Computed values

According to r²SCAN+rVV10//rev-vdW-DF2, gaseous Ti2(OiPr)4Cl4 in the saturated vapor over solid Ti2(OiPr)4Cl4 (molecular crystal, space group P21/c, 2 formula units per primitive cell) (remark: the same calculation in rev-vdW-DF2 missed its lab check on differences between like compounds; melting and decomposition are ignored; a very soft mode may overstate the entropy and pressure) has a molar fraction at a saturation vapour pressure of 1 Torr of 1.7e-05.